Computed values

Task: estimate the DFT (r2SCAN) result for the fcc Cu(111)/Al(111) bimetal junction with fcc Al (listed from the bottom up, matched at 9:7 surface cells, strained by up to 0.7%, each crystal's close-packed rows turned from the last one's by 19°) (remark: an idealized interface).
Answer: interlayer distance between the lower Cu and the upper Al 2.16 Å and shortest Cu–Al bond length at the Cu(bottom)/Al(top) interface 2.38 Å

Task: estimate the DFT (r2SCAN) result for the C54 TiSi2(001) / CsCl-type IrAl(110) junction (listed from the bottom up, matched at 5:8 surface cells, strained by up to 1.2%, each crystal's close-packed rows turned from the last one's by 23°, with a the shortest axis and c the longest) (remark: an idealized interface).
Answer: interlayer spacing (between the lower TiSi2 and the upper IrAl) 2.16 Å, shortest Si–Al bond length across the TiSi2(bottom)/IrAl(top) interface 2.59 Å, shortest Si–Ir bond length across the TiSi2(bottom)/IrAl(top) interface 2.35 Å, shortest Ti–Al bond length across the TiSi2(bottom)/IrAl(top) interface 2.52 Å and shortest Ti–Ir bond length across the TiSi2(bottom)/IrAl(top) interface 2.99 Å

Task: estimate the DFT (r2SCAN) result for the CsCl-type RuAl(110) / 4 atomic planes of hcp Ti(0001) / CsCl-type RuAl(110) junction (listed from the bottom up, matched at 6:10:6 surface cells, strained by up to 1.1%, each crystal's close-packed rows turned from the last one's by 19° then 19°) (remark: an idealized interface).
Answer: interlayer spacing (between the Ti and the upper RuAl) 2.28 Å, min. interfacial d(Ti-Al) (Ti layer to top RuAl) 2.63 Å and min. interfacial d(Ti-Ru) (Ti layer to top RuAl) 2.32 Å

Q: What does r²SCAN+rVV10 give for the C54 TiSi2(001) / one sheet of graphene / bcc Mo(110) junction (listed from the bottom up, matched at 7:28:21 surface cells, strained by up to 2.9%, each crystal's close-packed rows turned from the last one's by 7° then 4°, with a the shortest axis and c the longest, taking the sheet's zigzag rows) (remark: an idealized interface)?
A: The interlayer spacing (between the graphene and the upper Mo) is 2.42 Å and the shortest C-Mo distance (between the graphene and the upper Mo) is 2.22 Å.

Task: estimate the DFT (r2SCAN) result for the fcc Rh(111) / 4 atomic planes of Mo2N (fcc metal with ordered N in half of its octahedral holes)(001) / fcc Rh(111) junction (listed from the bottom up, matched at 15:5:15 surface cells, strained by up to 2.5%, each crystal's close-packed rows turned from the last one's by 4° then 4°, the two leads twinned) (remark: an idealized interface).
Answer: upper-interface interlayer spacing, Mo2N–Rh 2.29 Å, closest N-Rh approach between the Mo2N and the upper Rh 2.17 Å and closest Mo-Rh approach between the Mo2N and the upper Rh 2.44 Å

Q: What does DFT (r2SCAN) give for the L12 Al3Sc(111) / C11b WSi2(110) junction (listed from the bottom up, matched at 4:7 surface cells, strained by up to 2%, each crystal's close-packed rows turned from the last one's by 10°) (remark: an idealized interface)?
A: The interlayer spacing (between the lower Al3Sc and the upper WSi2) is 2.38 Å, the shortest Al–Si bond length across the Al3Sc(bottom)/WSi2(top) interface is 2.49 Å, the shortest Al–W bond length across the Al3Sc(bottom)/WSi2(top) interface is 2.63 Å, the shortest Sc–Si bond length across the Al3Sc(bottom)/WSi2(top) interface is 2.60 Å and the shortest Sc–W bond length across the Al3Sc(bottom)/WSi2(top) interface is 2.86 Å.

Q: What does DFT (r2SCAN) give for the Rh/Ti/Rh trilayer of fcc Rh(111) and hcp Ti(0001), the Ti being 4 atomic planes thick (listed from the bottom up, matched at 16:13:16 surface cells, strained by up to 1%, each crystal's close-packed rows turned from the last one's by 14° then 14°, the two leads aligned) (remark: an idealized interface)?
A: The Rh–Ti interlayer distance (Rh underneath) is 2.10 Å and the shortest Rh–Ti bond length between the bottom Rh and the Ti film is 2.28 Å.

Q: What does DFT (r2SCAN) give for the bcc Mo(110) / D513 Pd2Al3(11-20) junction (listed from the bottom up, matched at 11:2 surface cells, strained by up to 0.6%, each crystal's close-packed rows turned from the last one's by 8°) (remark: an idealized interface)?
A: The d⊥ between lower Mo and upper Pd2Al3 is 2.26 Å, the interfacial Mo-Al bond length (shortest), lower Mo and upper Pd2Al3 is 2.59 Å and the interfacial Mo-Pd bond length (shortest), lower Mo and upper Pd2Al3 is 2.71 Å.

Q: What does DFT (r2SCAN) give for the hcp Ru(0001) / 7 atomic planes of Ta-terminated rock-salt TaN(111) / 3 atomic planes of hcp Ru(0001) / fcc Cu(111) junction (listed from the bottom up, matched at 12:9:12:13 surface cells, strained by up to 1.4%, each crystal's close-packed rows turned from the last one's by 30° then 30° then 16°) (remark: an idealized interface; a lower structure may exist)?
A: The interlayer spacing (between the TaN and the Ru) is 2.25 Å, the shortest N-Ru distance (between the TaN and the Ru) is 3.68 Å and the shortest Ta-Ru distance (between the TaN and the Ru) is 2.48 Å.

Task: estimate the DFT (r2SCAN) result for the fcc Rh(111) / 11 atomic planes of Ta-terminated rock-salt TaN(111) / fcc Rh(111) junction (listed from the bottom up, matched at 4:3:4 surface cells, strained by up to 0.1%, each crystal's close-packed rows turned from the last one's by 30° then 30°, the two leads twinned) (remark: an idealized interface; a lower structure may exist).
Answer: interfacial interlayer distance at the lower Rh/TaN interface 2.16 Å, minimum Rh–N separation across the lower Rh/TaN interface 3.53 Å and minimum Rh–Ta separation across the lower Rh/TaN interface 2.42 Å

Q: What does DFT (r2SCAN) give for the bcc W(110) / L10 TiAl(101) junction (listed from the bottom up, matched at 12:6 surface cells, strained by up to 2.4%, close-packed rows parallel) (remark: an idealized interface)?
A: The d⊥ between lower W and upper TiAl is 2.27 Å, the interfacial W-Al bond length (shortest), lower W and upper TiAl is 2.67 Å and the interfacial W-Ti bond length (shortest), lower W and upper TiAl is 2.70 Å.

Q: What does r²SCAN+rVV10 give for the B20 CoSi(001) / one sheet of graphene / B20 CoSi(001) junction (listed from the bottom up, matched at 4:15:4 surface cells, strained by up to 1.5%, each crystal's close-packed rows turned from the last one's by 7° then 7°, taking the sheet's zigzag rows) (remark: an idealized interface; a lower structure may exist)?
A: The interlayer spacing (between the lower CoSi and the graphene) is 3.61 Å, the shortest Si-C distance (between the lower CoSi and the graphene) is 3.26 Å and the shortest Co-C distance (between the lower CoSi and the graphene) is 3.23 Å.

Task: estimate the DFT (r2SCAN) result for the fcc Rh(111) / 4 atomic planes of bcc W(110) / fcc Rh(111) junction (listed from the bottom up, matched at 6:5:6 surface cells, strained by up to 2.6%, each crystal's close-packed rows turned from the last one's by 19° then 19°, the two leads twinned) (remark: an idealized interface).
Answer: plane-to-plane distance from the topmost tungsten layer to the first rhodium layer above it 2.24 Å and separation of the closest W–Rh atom pair across the boundary between the W and the upper Rh 2.44 Å

Task: estimate the DFT (r2SCAN) result for the bcc W(110) / 4 atomic planes of bcc Ta(110) / fcc Cu(111) junction (listed from the bottom up, matched at 7:7:9 surface cells, strained by up to 3.8%, each crystal's close-packed rows turned from the last one's by 0° then 6°) (remark: an idealized interface).
Answer: W–Ta interlayer distance (W underneath) 2.30 Å and shortest W–Ta bond length between the bottom W and the Ta film 2.80 Å

Q: What does DFT (r2SCAN) give for the CsCl-type IrAl(110) / N-terminated rock-salt TiN(111) (7 atomic planes) / CsCl-type IrAl(110) junction (listed from the bottom up, matched at 6:10:6 surface cells, strained by up to 1.3%, each crystal's close-packed rows turned from the last one's by 19° then 19°) (remark: an idealized interface)?
A: The interlayer spacing at the bottom IrAl/TiN interface is 1.77 Å, the d_min(Al-N) between the bottom IrAl and the TiN is 1.87 Å, the d_min(Al-Ti) between the bottom IrAl and the TiN is 2.81 Å, the d_min(Ir-N) between the bottom IrAl and the TiN is 2.06 Å and the d_min(Ir-Ti) between the bottom IrAl and the TiN is 2.98 Å.

Q: What does DFT (r2SCAN) give for the fcc Cu(111) / D023 Al3Zr(114) junction (listed from the bottom up, matched at 22:2 surface cells, strained by up to 2.1%, each crystal's close-packed rows turned from the last one's by 7°) (remark: an idealized interface)?
A: The d⊥ between lower Cu and upper Al3Zr is 2.21 Å, the interfacial Cu-Al bond length (shortest), lower Cu and upper Al3Zr is 2.38 Å and the interfacial Cu-Zr bond length (shortest), lower Cu and upper Al3Zr is 2.55 Å.

Task: estimate the DFT (r2SCAN) result for the hcp Re(0001) / fcc Rh(111) junction (listed from the bottom up, strained by up to 1.3%, close-packed rows parallel) (remark: an idealized interface).
Answer: interlayer distance between the lower Re and the upper Rh 2.13 Å and shortest Re–Rh bond length at the Re(bottom)/Rh(top) interface 2.64 Å

Task: estimate the DFT (r2SCAN) result for the CsCl-type RhAl(110) / N-terminated rock-salt TiN(111) (7 atomic planes) / CsCl-type RhAl(110) junction (listed from the bottom up, matched at 6:10:6 surface cells, strained by up to 1.7%, each crystal's close-packed rows turned from the last one's by 19° then 19°) (remark: an idealized interface).
Answer: interlayer spacing at the bottom RhAl/TiN interface 1.74 Å, d_min(Al-N) between the bottom RhAl and the TiN 1.88 Å, d_min(Al-Ti) between the bottom RhAl and the TiN 2.79 Å, d_min(Rh-N) between the bottom RhAl and the TiN 2.06 Å and d_min(Rh-Ti) between the bottom RhAl and the TiN 2.91 Å

Q: What does DFT (r2SCAN) give for the hcp Ru(0001) / B20 CoSi(001) junction (listed from the bottom up, matched at 15:5 surface cells, strained by up to 1.2%, each crystal's close-packed rows turned from the last one's by 3°) (remark: an idealized interface)?
A: The d⊥ between lower Ru and upper CoSi is 2.34 Å, the interfacial Ru-Si bond length (shortest), lower Ru and upper CoSi is 2.30 Å and the interfacial Ru-Co bond length (shortest), lower Ru and upper CoSi is 2.30 Å.

Task: estimate the DFT (r2SCAN) result for the fcc Ir(111) / 1 atomic plane of bcc Ta(110) / fcc Ir(111) junction (listed from the bottom up, matched at 6:5:6 surface cells, strained by up to 0.9%, each crystal's close-packed rows turned from the last one's by 19° then 19°, the two leads aligned) (remark: an idealized interface).
Answer: Ir–Ta interlayer distance (Ir underneath) 2.28 Å and shortest Ir–Ta bond length between the bottom Ir and the Ta film 2.54 Å

Task: estimate the DFT (r2SCAN) result for the fcc Ir(111) / 6 atomic planes of Ta-terminated anti-CdI2-type Ta2N(0001) / fcc Ir(111) junction (listed from the bottom up, matched at 9:7:9 surface cells, strained by up to 0.2%, each crystal's close-packed rows turned from the last one's by 19° then 19°, the two leads aligned) (remark: an idealized interface).
Answer: upper-interface interlayer spacing, Ta2N–Ir 2.24 Å, closest N-Ir approach between the Ta2N and the upper Ir 3.59 Å and closest Ta-Ir approach between the Ta2N and the upper Ir 2.46 Å

Q: What does DFT (r2SCAN) give for the (111)/(110) interphase boundary between fcc copper and CsCl-structure RuAl (listed from the bottom up, matched at 12:5 surface cells, strained by up to 1.9%, each crystal's close-packed rows turned from the last one's by 5°) (remark: an idealized interface)?
A: The d⊥ between lower Cu and upper RuAl is 2.20 Å, the interfacial Cu-Al bond length (shortest), lower Cu and upper RuAl is 2.54 Å and the interfacial Cu-Ru bond length (shortest), lower Cu and upper RuAl is 2.54 Å.

Q: What does DFT (r2SCAN) give for the Si-terminated fluorite CoSi2(111) / 7 atomic planes of N-terminated rock-salt TaN(111) / Si-terminated fluorite CoSi2(111) junction (listed from the bottom up, matched at 9:13:9 surface cells, strained by up to 0.4%, each crystal's close-packed rows turned from the last one's by 14° then 14°, the two leads aligned) (remark: an idealized interface)?
A: The interlayer distance between TaN and the upper CoSi2 is 1.58 Å, the minimum N–Si separation across the TaN/upper CoSi2 interface is 1.77 Å, the minimum N–Co separation across the TaN/upper CoSi2 interface is 2.08 Å, the minimum Ta–Si separation across the TaN/upper CoSi2 interface is 2.78 Å and the minimum Ta–Co separation across the TaN/upper CoSi2 interface is 2.55 Å.

Task: estimate the DFT (r2SCAN) result for the bcc Mo(110) / 4 atomic planes of fcc Al(111) / bcc Mo(110) junction (listed from the bottom up, strained by up to 2.8%, close-packed rows parallel) (remark: an idealized interface; a layer is distorted or partly rebuilt).
Answer: plane-to-plane distance from the topmost aluminum layer to the first molybdenum layer above it 2.14 Å and separation of the closest Al–Mo atom pair across the boundary between the Al and the upper Mo 2.63 Å